Crystal & Method & Remark & Result \\
\hline
hexagonal Na$_{3}$P(0001) grown on cubic CaSe(100) & r2SCAN+rVV10 with HSE06 band edges & - & valence band step from CaSe to Na$_{3}$P 1.02 eV; conduction band step from CaSe to Na$_{3}$P -0.668 eV \\
tetragonal CuInSe$_{2}$(101) grown on hexagonal Al$_{5}$C$_{3}$N(0001) & r2SCAN+rVV10 with HSE06 band edges & - & valence band step from Al$_{5}$C$_{3}$N to CuInSe$_{2}$ 0.0447 eV; conduction band step from Al$_{5}$C$_{3}$N to CuInSe$_{2}$ -1.51 eV \\
Si$_{0.3125}$Ge$_{0.6875}$/Si$_{0.6875}$Ge$_{0.3125}$ interface (substrate: Si(110)) & HSE06 + SOC & - & conduction band step from Si$_{0.3125}$Ge$_{0.6875}$ to Si$_{0.6875}$Ge$_{0.3125}$ -0.0470 eV; valence band step from Si$_{0.6875}$Ge$_{0.3125}$ to Si$_{0.3125}$Ge$_{0.6875}$ 0.402 eV; calculated band gap of Si$_{0.3125}$Ge$_{0.6875}$ 0.492 eV; calculated band gap of Si$_{0.6875}$Ge$_{0.3125}$ 0.848 eV \\
rhombohedral BiFeO$_{3}$(11$\bar{2}$0)/cubic Cu$_{3}$VS$_{4}$(110) & r2SCAN+rVV10 & - & interface separation energy 0.977 J m⁻²; shortest interfacial contact distance 1.89 Å; dipole potential step across the interface 0.439 eV \\
body-centered cubic Na(110)/orthorhombic perovskite GdGaO$_{3}$(100) & r2SCAN+rVV10 & - & shortest interfacial contact distance 2.21 Å; dipole potential step across the interface -0.842 eV \\
full-Heusler Co$_{2}$MnGe(100)/orthorhombic PdS$_{2}$(001) & r2SCAN+rVV10 & this method failed a lab check: work of separation & interface separation energy 2.21 J m⁻² \\
Ti$_{3}$Mn/ZrO$_{2}$ & r2SCAN with HSE06 band edges & a learned potential made the glass; doubtful & Schottky barrier Φ$_{p}$ 4.12 eV \\
inverse perovskite Ti$_{3}$AlN(100)/chalcopyrite CuInTe$_{2}$(001) & r2SCAN+rVV10 & - & shortest interfacial contact distance 2.66 Å; dipole potential step across the interface -0.956 eV \\
tetragonal YSi$_{2}$(001)/hexagonal Co(10$\bar{1}$0) & r2SCAN+rVV10 & - & interface separation energy 3.47 J m⁻²; shortest interfacial contact distance 2.23 Å; contact potential V$_{c}$ -0.230 eV \\
Co(0001) on ZrO2(101) (tetragonal zirconia structure) & r2SCAN+rVV10 with HSE06 band edges & - & Schottky barrier Φ$_{n}$ 1.96 eV \\
MgO(110) covered by Os(0001) & r2SCAN+rVV10 with HSE06 band edges & - & Schottky barrier Φ$_{n}$ 3.08 eV \\
hexagonal Hf$_{5}$Al$_{3}$N(10$\bar{1}$0)/orthorhombic perovskite NaMgF$_{3}$(010) & r2SCAN+rVV10 & this method failed a lab check: work of separation & interface separation energy 0.735 J m⁻² \\
face-centered cubic Al(110)/cubic V$_{3}$Sn(110) & r2SCAN+rVV10 & - & interface separation energy 4.60 J m⁻²; shortest interfacial contact distance 2.48 Å; contact potential V$_{c}$ 0.457 eV \\
cubic GaSb(110)/cubic InAs(110), lattice match 2 & r2SCAN+rVV10 & - & interface separation energy 0.802 J m⁻²; shortest interfacial contact distance 2.49 Å; dipole potential step across the interface 0.0284 eV \\
Ba0.5Sr0.5TiO3/NaTaO3 on K0.5Ag0.5TaO3(001) & a dielectric-dependent hybrid + SOC & this method failed a lab check: barrier for electrons & conduction band step from Ba$_{0.5}$Sr$_{0.5}$TiO$_{3}$ to NaTaO$_{3}$ 0.408 eV \\
3C-Ag(111)/orthorhombic SrCO$_{3}$(001), lattice match 2 & r2SCAN+rVV10 & this method failed a lab check: work of separation & interface separation energy 0.430 J m⁻² \\